Relaxed structures from a DFT study of As on Se's site in ZnSe (F-43m)

They can include metastable forms and reference structures, such as a clean host or a free molecule. Learned potentials proposed many of the starting structures, and made any amorphous part.

A periodic cell (AsSe127Zn128, net moment 1 μB), relaxed in DD-r2SCAN (15.6% exact exchange):
256
Lattice="-11.328 11.328 11.328 11.328 -11.328 11.328 11.328 11.328 -11.328" pbc="T T T"
Se 9.914 9.914 -9.915
Zn 8.499 11.33 -8.499
Se 7.086 9.903 -7.086
Zn 8.501 8.49 -5.669
Zn 5.665 11.323 -5.666
Zn 5.66 16.99 -5.66
Se 7.086 7.074 -4.256
Se 9.912 9.906 -4.254
Se 9.914 4.245 -4.246
Se 15.586 4.249 -4.238
Se 12.746 7.082 -4.244
Se 4.248 9.912 -4.248
Se 7.077 12.742 -4.248
Se 4.242 15.576 -4.242
Zn 5.666 2.833 -2.83
Zn 16.998 2.832 -2.825
Zn 2.834 5.666 -2.835
Zn 8.499 5.661 -2.83
Zn 14.162 5.663 -2.829
Zn 5.665 8.494 -2.836
Zn 11.327 8.494 -2.83
Zn 2.829 11.33 -2.829
Zn 8.493 11.325 -2.835
Zn 5.658 14.158 -2.829
Zn 2.823 16.992 -2.823
Se 4.249 1.419 -1.416
Se 9.912 1.415 -1.415
Se 15.577 1.416 -1.413
Se 1.418 4.25 -1.419
Se 7.08 4.25 -1.415
Se 12.744 4.247 -1.415
Se 4.248 7.083 -1.418
Se 9.91 7.079 -1.415
Se 1.41 9.922 -1.41
Se 7.077 9.911 -1.418
Se 12.74 9.91 -1.416
Se 4.237 12.75 -1.41
Se 9.91 12.741 -1.419
Se 1.398 15.596 -1.398
Se 7.077 15.574 -1.416
Zn 5.67 0.006 0
Zn 11.328 -0.001 0.002
Zn 16.994 0.002 0.001
Zn 2.832 2.834 0
Zn 8.498 2.833 0.001
Zn 14.16 2.832 0.002
Zn 0.001 5.666 -0.002
Zn 5.663 5.666 0.001
Zn 11.326 5.662 0.001
Zn 2.829 8.502 -0.002
Zn 8.493 8.497 0.001
Zn 14.153 8.489 0
Zn -0.007 11.348 0.007
Zn 5.658 11.331 -0.002
Zn 11.326 11.327 0
Zn 2.811 14.166 0.007
Zn 8.494 14.158 -0.002
Zn -0.041 17.031 0.041
Zn 5.66 16.99 0.001
Se 4.258 -1.406 1.417
Se 9.912 -1.416 1.417
Se 1.416 1.417 1.416
Se 7.084 1.42 1.418
Se 12.746 1.413 1.418
Se 18.408 1.417 1.418
Se -1.416 4.25 1.415
Se 4.248 4.249 1.416
Se 9.912 4.247 1.418
Se 15.576 4.248 1.417
Se 1.416 7.082 1.414
Se 7.078 7.082 1.417
Se 12.739 7.076 1.418
Se -1.417 9.915 1.417
Se 4.242 9.917 1.416
Se 9.91 9.912 1.416
Se 7.077 12.744 1.414
Se 1.397 12.762 1.436
As -1.363 15.522 1.363
Se 4.244 15.576 1.417
Se 1.443 18.432 1.41
Zn 5.665 -2.832 2.833
Zn 11.327 -2.831 2.834
Zn 2.835 0.002 2.831
Zn 8.497 0.001 2.834
Zn 14.162 -0.003 2.834
Zn -0.002 2.833 2.83
Zn 5.664 2.834 2.833
Zn 11.329 2.83 2.834
Zn 16.991 2.833 2.834
Zn -2.833 5.665 2.833
Zn 2.83 5.666 2.83
Zn 8.495 5.665 2.833
Zn 14.158 5.662 2.834
Zn -0.002 8.499 2.83
Zn 5.66 8.5 2.831
Zn 11.326 8.495 2.833
Zn -2.834 11.331 2.834
Zn 2.823 11.337 2.833
Zn 8.494 11.329 2.83
Zn 5.66 14.161 2.83
Zn 2.828 16.994 2.834
Zn 0.023 19.834 2.813
Zn -0.041 14.201 2.872
Zn -2.891 17.049 2.89
Se 4.251 -4.247 4.249
Se 9.911 -4.246 4.25
Se 7.082 -1.416 4.248
Se -1.418 1.417 4.248
Se 4.248 1.417 4.248
Se -4.25 4.249 4.25
Se 1.412 4.25 4.244
Se 7.081 4.248 4.249
Se -1.416 7.081 4.247
Se 4.247 7.08 4.246
Se 9.911 7.079 4.249
Se 15.575 7.078 4.248
Se -4.249 9.909 4.249
Se 1.418 9.908 4.249
Se 7.079 9.912 4.246
Se 12.742 9.911 4.248
Se 4.251 12.741 4.249
Se -4.238 15.546 4.237
Se -1.387 18.396 4.237
Se 1.418 -1.412 4.251
Se 12.745 -1.417 4.251
Se 9.914 1.416 4.25
Se 15.576 1.414 4.251
Se 12.744 4.246 4.25
Se -1.41 12.717 4.272
Se 1.443 15.57 4.272
Zn 5.665 -5.663 5.665
Zn 11.327 -5.662 5.665
Zn 2.835 -2.833 5.663
Zn 8.497 -2.828 5.668
Zn 14.164 -2.834 5.662
Zn -0.001 0.002 5.662
Zn 5.664 -0.002 5.662
Zn 11.329 0.003 5.67
Zn -2.835 2.833 5.665
Zn 2.825 2.832 5.657
Zn 8.497 2.833 5.667
Zn 14.157 2.83 5.67
Zn -0.002 5.665 5.663
Zn 5.663 5.665 5.662
Zn 11.326 5.662 5.667
Zn -2.833 8.494 5.665
Zn 2.833 8.494 5.664
Zn 8.495 8.496 5.662
Zn -5.663 11.324 5.663
Zn 0.006 11.311 5.68
Zn 5.665 11.326 5.664
Zn -2.814 14.136 5.674
Zn 2.849 14.154 5.68
Zn -5.659 16.986 5.659
Zn 0.023 16.973 5.674
Se 9.912 -7.079 7.08
Se 7.082 -4.248 7.08
Se 12.745 -4.245 7.08
Se 4.247 -1.417 7.08
Se 9.911 -1.41 7.086
Se 1.412 1.416 7.078
Se 7.078 1.413 7.077
Se 12.738 1.422 7.09
Se -1.418 4.248 7.08
Se 4.237 4.249 7.069
Se 9.911 4.248 7.084
Se -4.249 7.078 7.08
Se 1.414 7.08 7.08
Se 7.078 7.081 7.077
Se 12.746 7.081 7.077
Se -7.08 9.912 7.08
Se -1.418 9.901 7.09
Se 4.248 9.911 7.08
Se 9.91 9.922 7.07
Se -4.251 12.741 7.084
Se 1.421 12.738 7.087
Se 7.08 12.745 7.08
Se -7.075 15.575 7.075
Zn 11.328 -8.494 8.495
Zn 8.497 -5.662 8.497
Zn 5.664 -2.834 8.495
Zn 11.329 -2.826 8.499
Zn 2.826 -0.003 8.493
Zn 8.495 0.009 8.505
Zn -0.002 2.832 8.495
Zn 5.648 2.826 8.479
Zn 11.321 2.839 8.516
Zn -2.834 5.662 8.497
Zn 2.829 5.663 8.493
Zn 8.494 5.666 8.5
Zn -5.663 8.495 8.494
Zn 0 8.489 8.503
Zn 5.664 8.495 8.492
Zn 11.334 8.512 8.479
Zn -8.493 11.333 8.493
Zn -2.831 11.325 8.499
Zn 2.835 11.324 8.501
Zn 8.497 11.33 8.493
Zn 0.004 14.155 8.498
Se 9.912 -9.911 9.912
Se 7.084 -7.078 9.916
Se 4.248 -4.248 9.913
Se 9.914 -4.246 9.912
Se 7.078 -1.419 9.91
Se 4.241 1.41 9.907
Se 9.892 1.435 9.931
Se 1.414 4.247 9.911
Se 7.055 4.242 9.885
Se -7.077 7.081 9.91
Se -1.418 7.076 9.916
Se 4.243 7.083 9.909
Se 9.918 7.104 9.885
Se -9.907 9.918 9.907
Se -4.248 9.912 9.913
Se 1.415 9.91 9.915
Se 7.077 9.916 9.909
Zn 8.498 -8.495 11.33
Zn 5.664 -5.663 11.33
Zn 8.497 -2.829 11.329
Zn 5.648 -0.017 11.322
Zn 2.829 2.827 11.323
Zn 5.653 5.645 11.304
Zn -0.001 5.662 11.33
Zn -8.479 8.512 11.322
Zn -2.833 8.495 11.33
Zn 2.829 8.494 11.329
Zn 8.514 8.506 11.304
Zn -11.324 11.33 11.323
Zn 8.455 2.873 11.369
Se 7.081 -4.247 12.744
Se 4.237 -1.427 12.745
Se 1.414 1.415 12.743
Se 7.055 1.389 12.738
Se -1.419 4.247 12.743
Se 4.245 4.245 12.741
Se -4.249 7.079 12.744
Se 1.415 7.079 12.746
Se 7.091 7.069 12.714
Se 4.253 9.906 12.743
Zn 5.653 2.808 14.142
Zn 5.663 -2.834 14.161
Zn 2.829 -0.003 14.159
Zn -0.001 2.833 14.158
Zn -2.833 5.665 14.161
Zn 2.83 5.661 14.157
Zn 5.669 8.491 14.154
Se -1.418 1.42 15.572
Se 4.243 1.413 15.579
Se -4.249 4.248 15.575
Se 1.415 4.25 15.576
Se 4.256 7.074 15.57
Zn 2.833 -2.833 16.99
Zn 0 0.006 16.985
Zn -2.833 2.834 16.991
Zn 2.829 2.832 16.99
Se 1.415 1.419 18.406

A periodic cell (AsSe127Zn128, charge -1), relaxed in DD-r2SCAN (15.6% exact exchange):
256
Lattice="-11.328 11.328 11.328 11.328 -11.328 11.328 11.328 11.328 -11.328" pbc="T T T"
Zn 8.498 11.315 -8.499
Se 9.9 7.091 -7.069
Se 7.076 9.914 -7.077
Se 9.911 12.741 -7.081
Zn 16.987 5.665 -5.665
Zn 8.503 8.496 -5.664
Zn 14.158 8.494 -5.666
Zn 5.664 11.327 -5.664
Zn 11.329 11.323 -5.665
Se 4.255 15.576 -4.255
Se 4.24 4.248 -4.24
Se 15.583 4.248 -4.24
Se 7.076 7.083 -4.246
Se 12.742 7.079 -4.248
Se 4.247 9.913 -4.247
Se 9.911 9.919 -4.24
Se 7.08 12.745 -4.247
Zn 16.995 2.832 -2.829
Zn 2.828 5.664 -2.829
Zn 8.498 5.661 -2.844
Zn 14.158 5.665 -2.836
Zn 5.664 8.495 -2.833
Zn 11.329 8.495 -2.836
Zn 2.83 11.33 -2.83
Zn 8.496 11.331 -2.829
Zn 5.659 14.159 -2.83
Zn 2.832 16.985 -2.832
Se 4.248 1.418 -1.416
Se 9.912 1.417 -1.419
Se 15.576 1.416 -1.414
Se 21.24 1.413 -1.414
Se 1.412 4.247 -1.412
Se 7.081 4.249 -1.419
Se 12.742 4.247 -1.419
Se 4.246 7.08 -1.414
Se 9.911 7.079 -1.419
Se 15.574 7.079 -1.416
Se 1.415 9.913 -1.415
Se 7.08 9.913 -1.414
Se 12.742 9.911 -1.416
Se 4.247 12.745 -1.415
Se 1.426 15.587 -1.426
Se 7.077 15.577 -1.414
Zn 5.667 0.003 0.001
Zn 11.326 0.001 -0.002
Zn 2.83 2.829 0.001
Zn 8.497 2.833 -0.003
Zn 14.158 2.833 -0.002
Zn 19.825 2.828 0.002
Zn -0.002 5.668 0.002
Zn 5.665 5.663 -0.002
Zn 11.326 5.663 -0.003
Zn 2.83 8.501 -0.001
Zn 8.497 8.495 -0.002
Zn 14.156 8.493 0.001
Zn 5.659 11.33 -0.001
Zn 0 11.353 0
Zn 2.806 14.159 0
Zn 8.492 14.161 0.002
Zn 5.651 16.989 0.003
Zn -0.003 22.643 0.003
Zn -0.056 16.937 0.056
Se 4.255 -1.409 1.416
Se 9.911 -1.416 1.416
Se 15.568 -1.409 1.417
Se 1.414 1.413 1.415
Se 7.083 1.419 1.417
Se 12.74 1.419 1.416
Se 18.409 1.413 1.417
Se -1.417 4.248 1.416
Se 4.247 4.248 1.416
Se 9.911 4.248 1.416
Se 15.575 4.248 1.416
Se 1.414 7.083 1.417
Se 7.083 7.077 1.416
Se 12.74 7.077 1.417
Se -1.417 9.921 1.416
Se 4.255 9.905 1.417
Se 9.911 9.912 1.416
Se 1.426 12.733 1.428
Se 7.077 12.745 1.417
As -1.417 15.576 1.416
Se 4.239 15.576 1.416
Se 1.426 18.418 1.405
Se -1.417 21.231 1.416
Zn 5.659 -2.833 2.834
Zn 11.33 -2.833 2.831
Zn 2.83 -0.004 2.834
Zn 8.497 0.001 2.835
Zn 14.156 0.003 2.832
Zn -0.002 2.828 2.831
Zn 5.665 2.833 2.835
Zn 11.326 2.833 2.836
Zn 16.993 2.83 2.831
Zn -2.831 5.668 2.831
Zn 2.83 5.667 2.831
Zn 8.497 5.663 2.836
Zn 14.158 5.663 2.835
Zn -0.003 8.509 2.829
Zn 5.667 8.493 2.832
Zn 11.326 8.495 2.835
Zn 2.832 11.328 2.825
Zn 8.493 11.329 2.831
Zn -2.833 11.353 2.833
Zn -0.056 14.215 2.777
Zn 5.651 14.163 2.829
Zn -2.777 16.937 2.777
Zn 2.806 16.993 2.833
Zn 0 19.799 2.833
Se 4.247 -4.249 4.247
Se 1.415 -1.417 4.247
Se 7.08 -1.417 4.247
Se 12.742 -1.415 4.248
Se 4.246 1.416 4.247
Se 15.574 1.418 4.248
Se -4.245 4.247 4.245
Se 1.412 4.249 4.245
Se -1.416 7.083 4.247
Se 4.248 7.079 4.248
Se -4.248 9.913 4.247
Se 7.081 9.911 4.248
Se 7.077 15.575 4.247
Se 15.574 -4.245 4.251
Se 9.911 1.417 4.251
Se 7.081 4.247 4.251
Se 12.742 4.249 4.251
Se 9.912 7.079 4.251
Se 1.419 9.91 4.251
Se -1.405 12.734 4.259
Se 4.249 12.741 4.251
Se -4.259 15.587 4.259
Se 1.426 15.565 4.259
Zn -2.833 14.159 5.639
Zn 0 16.993 5.639
Zn 11.33 -5.665 5.663
Zn 8.496 -2.835 5.661
Zn 14.16 -2.833 5.664
Zn 5.664 0.001 5.665
Zn 11.329 0.002 5.669
Zn -2.831 2.829 5.663
Zn 2.828 2.832 5.661
Zn 8.498 2.835 5.677
Zn 14.158 2.831 5.669
Zn -5.661 5.664 5.661
Zn -0.002 5.667 5.663
Zn 5.665 5.665 5.669
Zn 11.325 5.661 5.677
Zn -2.834 8.501 5.663
Zn 2.831 8.497 5.664
Zn 8.494 8.495 5.669
Zn -5.663 11.33 5.662
Zn -0.008 11.328 5.664
Zn 5.663 11.329 5.664
Zn 2.832 14.167 5.664
Zn -5.665 16.985 5.664
Se 9.911 -7.08 7.08
Se 7.08 -4.249 7.079
Se 12.742 -4.248 7.081
Se 4.247 -1.417 7.079
Se 9.911 -1.423 7.073
Se 1.414 1.416 7.079
Se 7.076 1.413 7.078
Se 12.742 1.417 7.081
Se -1.417 4.248 7.08
Se 4.24 4.248 7.073
Se 9.911 4.248 7.089
Se -4.247 7.08 7.079
Se 1.415 7.079 7.081
Se 7.08 7.079 7.081
Se 12.747 7.083 7.078
Se -7.08 9.913 7.079
Se -1.416 9.905 7.087
Se 4.248 9.911 7.081
Se 9.912 9.919 7.073
Se -4.248 12.745 7.079
Se 1.419 12.741 7.082
Se 7.081 12.744 7.081
Se -1.417 15.576 7.071
Zn 11.326 -8.498 8.497
Zn 8.497 -5.661 8.497
Zn 5.664 -2.831 8.497
Zn 11.329 -2.827 8.498
Zn 2.832 0.001 8.497
Zn 8.503 0 8.496
Zn 0.002 2.833 8.497
Zn 5.663 2.839 8.496
Zn 11.328 2.831 8.522
Zn -2.835 5.663 8.497
Zn 2.836 5.665 8.498
Zn 8.495 5.665 8.522
Zn -5.665 8.495 8.497
Zn -0.001 8.493 8.499
Zn 5.665 8.494 8.498
Zn 11.32 8.496 8.496
Zn -8.497 11.327 8.497
Zn -2.834 11.329 8.492
Zn 2.831 11.329 8.495
Zn 8.494 11.323 8.498
Zn -5.663 14.159 8.492
Zn -0.003 14.163 8.484
Se 7.083 -7.079 9.916
Se 9.911 -4.245 9.913
Se 7.076 -1.418 9.909
Se -1.416 1.419 9.916
Se 4.246 1.413 9.909
Se 9.9 1.406 9.902
Se 1.418 4.247 9.913
Se 7.069 4.237 9.902
Se -7.079 7.083 9.909
Se -1.417 7.077 9.916
Se 4.248 7.079 9.913
Se 9.923 7.091 9.902
Se -9.909 9.914 9.909
Se -4.247 9.913 9.912
Se 1.415 9.911 9.914
Se 7.08 9.911 9.913
Zn 5.665 -5.661 11.329
Zn 8.498 -2.819 11.331
Zn 0.002 0.001 11.329
Zn 5.663 0 11.335
Zn 2.844 2.835 11.331
Zn 0.003 5.663 11.33
Zn 5.689 5.665 11.327
Zn -8.496 8.496 11.335
Zn -2.835 8.495 11.329
Zn 2.836 8.494 11.327
Zn 8.495 8.471 11.327
Zn 5.665 11.323 11.327
Zn 8.551 2.888 11.384
Se 7.081 -4.245 12.743
Se 4.24 -1.423 12.744
Se 1.418 1.417 12.743
Se 7.069 1.406 12.733
Se -1.417 4.248 12.744
Se 4.256 4.248 12.744
Se -4.251 7.079 12.743
Se 1.418 7.079 12.745
Se 7.069 7.09 12.755
Zn 5.665 -2.827 14.162
Zn 2.836 0.002 14.162
Zn 0.003 2.833 14.159
Zn 5.689 2.831 14.161
Zn -2.836 5.663 14.159
Zn 2.844 5.661 14.157
Zn 5.663 8.496 14.153
Se 4.248 -4.248 15.575
Se 1.415 -1.415 15.575
Se -1.417 1.419 15.573
Se 4.248 1.417 15.575
Se 1.418 4.249 15.575
Se -1.416 7.077 15.573
Zn 2.831 -2.833 16.993
Zn -0.001 0.003 16.989
Zn -2.835 2.833 16.991
Zn 2.836 2.831 16.991
Se 1.415 1.418 18.407

A periodic cell (AsSe127Zn128, charge +1), relaxed in r2SCAN:
256
Lattice="-11.3332 11.3332 11.3332 11.3332 -11.3332 11.3332 11.3332 11.3332 -11.3332" pbc="T T T"
Zn 8.541 11.336 -8.523
Se 12.736 9.867 -7.103
Zn 8.493 14.168 -5.672
Zn 5.664 16.999 -5.662
Zn 8.19 8.753 -5.413
Se 12.736 7.063 -4.299
Se 9.937 9.9 -4.266
Se 7.081 12.741 -4.257
Se 15.646 4.254 -4.209
Se 7.048 7.036 -4.236
Se 4.248 15.586 -4.237
Zn 14.169 5.664 -2.854
Zn 5.664 2.837 -2.833
Zn 17.039 2.825 -2.8
Zn 8.541 5.644 -2.831
Zn 5.632 8.498 -2.807
Zn 11.348 8.452 -2.836
Zn 2.833 11.348 -2.818
Zn 8.497 11.338 -2.829
Zn 5.668 14.168 -2.83
Zn 2.833 17.004 -2.81
Se 4.257 1.423 -1.417
Se 9.92 1.434 -1.433
Se 15.59 1.417 -1.411
Se 21.253 1.4 -1.399
Se 1.401 4.242 -1.395
Se 7.088 4.258 -1.43
Se 12.754 4.256 -1.43
Se 4.231 7.08 -1.403
Se 9.918 7.078 -1.416
Se 1.411 9.941 -1.397
Se 7.081 9.91 -1.425
Se 12.747 9.901 -1.437
Se 9.923 12.737 -1.429
Se 4.249 12.76 -1.407
Se 1.4 15.62 -1.365
Zn 5.706 0.033 -0.008
Zn 11.325 0.016 -0.008
Zn 16.997 0 0.004
Zn 2.835 2.826 0.006
Zn 8.513 2.849 -0.009
Zn 14.168 2.839 -0.007
Zn -0.004 5.668 0.017
Zn 5.668 5.664 0
Zn 11.345 5.661 0
Zn 2.828 8.514 0.014
Zn 8.493 8.495 0.001
Zn 14.162 8.487 -0.011
Zn 5.668 11.337 0.001
Zn 11.328 11.311 -0.012
Zn 2.835 14.181 0.015
Zn 0.013 22.649 0.004
Zn 0.02 11.345 0.059
Zn 0.059 17.105 0.091
Se 1.643 18.474 1.35
Se 4.313 -1.376 1.421
Se 9.918 -1.403 1.412
Se 15.536 -1.387 1.41
Se 1.421 1.403 1.423
Se 7.107 1.441 1.418
Se 12.735 1.438 1.408
Se 18.421 1.403 1.425
Se -1.416 4.248 1.43
Se 4.253 4.247 1.415
Se 15.586 4.249 1.414
Se 9.917 4.263 1.415
Se 1.421 7.086 1.422
Se 7.077 7.083 1.415
Se 12.754 7.078 1.415
Se -1.414 9.917 1.424
Se 4.248 9.929 1.42
Se 9.919 9.901 1.411
Se 7.105 12.736 1.409
Se 4.304 15.569 1.403
Se -1.396 21.209 1.423
Se 1.4 12.802 1.454
As -1.174 16.083 1.916
Zn 0.116 19.76 2.714
Zn 5.705 -2.819 2.834
Zn 11.32 -2.821 2.837
Zn 16.892 -2.818 2.835
Zn 2.836 -0.02 2.831
Zn 8.512 0.015 2.833
Zn 14.13 0.025 2.835
Zn 0.012 2.834 2.828
Zn 5.665 2.83 2.833
Zn 17.001 2.833 2.831
Zn 11.33 2.851 2.835
Zn 2.841 5.667 2.833
Zn 8.493 5.667 2.834
Zn 14.174 5.666 2.834
Zn 0.012 8.501 2.841
Zn 5.664 8.505 2.833
Zn 11.328 8.483 2.832
Zn 8.51 11.32 2.833
Zn 2.833 11.356 2.837
Zn 5.702 14.155 2.834
Zn 2.932 17 2.834
Zn -2.791 11.325 2.864
Zn 0.059 14.258 2.939
Se -1.183 17.888 3.721
Se 18.381 -1.403 4.203
Se -1.415 1.417 4.244
Se 4.249 1.405 4.249
Se 15.565 1.43 4.247
Se 1.421 4.248 4.245
Se 18.411 4.248 4.249
Se -1.417 7.086 4.238
Se 1.425 9.925 4.247
Se 7.105 9.895 4.248
Se 4.312 12.712 4.248
Se 4.307 -4.235 4.264
Se 9.917 -4.242 4.257
Se 15.523 -4.241 4.259
Se 7.107 -1.399 4.26
Se 12.73 -1.397 4.259
Se 9.919 1.434 4.256
Se 7.077 4.251 4.252
Se 12.754 4.256 4.252
Se 4.253 7.086 4.25
Se 9.916 7.071 4.252
Se 12.733 9.896 4.258
Se 9.916 12.741 4.252
Se -1.39 12.761 4.26
Se 1.643 15.516 4.307
Zn 0.015 -0.003 5.619
Zn -0.005 5.666 5.649
Zn 0.116 16.88 5.594
Zn 5.705 -5.666 5.681
Zn 11.32 -5.663 5.679
Zn 16.892 -5.664 5.682
Zn 2.854 -2.844 5.656
Zn 8.511 -2.822 5.678
Zn 14.124 -2.812 5.688
Zn 5.674 0.001 5.668
Zn 11.328 0.027 5.682
Zn 16.965 0.026 5.665
Zn 2.829 2.823 5.653
Zn 8.496 2.841 5.666
Zn 14.161 2.847 5.681
Zn 5.668 5.671 5.666
Zn 11.345 5.674 5.667
Zn -2.822 8.507 5.655
Zn 2.837 8.505 5.663
Zn 8.512 8.488 5.674
Zn -5.669 11.332 5.668
Zn 0.017 11.334 5.675
Zn 5.706 11.303 5.675
Zn 11.326 11.325 5.67
Zn -2.822 14.146 5.669
Zn 2.972 14.095 5.741
Se -1.396 15.59 7.043
Se 9.918 -7.087 7.096
Se 15.536 -7.09 7.113
Se 7.107 -4.24 7.1
Se 12.73 -4.241 7.103
Se 4.256 -1.42 7.08
Se 9.923 -1.399 7.101
Se 15.574 -1.412 7.088
Se 1.414 1.396 7.067
Se 7.084 1.428 7.096
Se 12.744 1.437 7.108
Se -1.414 4.244 7.068
Se 4.232 4.255 7.071
Se 9.919 4.257 7.083
Se -4.228 7.081 7.061
Se 1.4 7.091 7.062
Se 7.085 7.079 7.094
Se 12.758 7.08 7.092
Se -7.078 9.917 7.081
Se -1.415 9.925 7.076
Se 4.255 9.914 7.084
Se 9.918 9.91 7.091
Se 1.442 12.742 7.092
Se 7.098 12.741 7.094
Se -4.257 12.754 7.081
Zn 11.325 -8.508 8.516
Zn 8.512 -5.666 8.515
Zn 14.13 -5.664 8.525
Zn 5.674 -2.831 8.501
Zn 11.328 -2.818 8.527
Zn 2.835 -0.011 8.489
Zn 8.502 0.004 8.504
Zn -0.005 2.821 8.477
Zn 5.633 2.84 8.476
Zn 11.353 2.892 8.512
Zn -2.823 5.666 8.487
Zn 2.793 5.664 8.473
Zn 8.542 5.697 8.492
Zn -5.628 8.509 8.47
Zn -0.007 8.504 8.491
Zn 5.664 8.501 8.499
Zn 11.351 8.509 8.501
Zn -8.49 11.345 8.491
Zn -2.827 11.341 8.493
Zn 2.843 11.324 8.512
Zn 8.506 11.326 8.508
Zn 0.013 14.17 8.483
Se 7.107 -7.082 9.941
Se 4.249 -4.251 9.905
Se 9.919 -4.243 9.934
Se 7.084 -1.404 9.928
Se 4.245 1.416 9.916
Se 9.937 1.445 9.944
Se -4.228 4.242 9.902
Se 1.398 4.242 9.901
Se 7.046 4.306 9.903
Se -7.021 7.082 9.879
Se -1.417 7.085 9.908
Se 4.194 7.098 9.88
Se 9.943 7.093 9.928
Se -9.891 9.926 9.909
Se -4.236 9.927 9.908
Se 1.401 9.924 9.911
Se 7.076 9.914 9.921
Zn 8.179 2.585 11.085
Zn 8.513 -8.509 11.348
Zn 5.665 -5.667 11.33
Zn 8.496 -2.834 11.341
Zn 5.633 -0.024 11.34
Zn -2.825 2.826 11.326
Zn 2.796 2.817 11.317
Zn -5.631 5.667 11.322
Zn -0.012 5.664 11.324
Zn 5.552 5.685 11.309
Zn -2.825 8.508 11.327
Zn 2.8 8.509 11.329
Zn 8.511 8.502 11.313
Zn -8.361 8.575 11.261
Se 1.398 1.401 12.742
Se -1.416 4.246 12.746
Se 4.2 4.244 12.744
Se -4.23 7.088 12.747
Se 1.394 7.089 12.746
Se 6.942 7.155 12.683
Se 7.077 -4.248 12.75
Se 4.232 -1.429 12.755
Se 7.046 1.403 12.806
Zn 8.013 5.475 13.975
Zn 8.493 -5.666 14.167
Zn 5.668 -2.834 14.171
Zn 2.793 -0.027 14.164
Zn -0.013 2.824 14.164
Zn 5.552 2.809 14.185
Zn -2.824 5.668 14.168
Zn 2.783 5.665 14.165
Se 4.253 -4.25 15.585
Se 7.085 -1.406 15.579
Se 4.194 1.38 15.598
Se -4.23 4.247 15.588
Se 1.394 4.246 15.589
Se 6.942 4.183 15.655
Zn 2.837 -2.837 17.005
Zn -2.825 2.827 17.008
Zn 2.8 2.829 17.009
Se 1.401 1.411 18.424
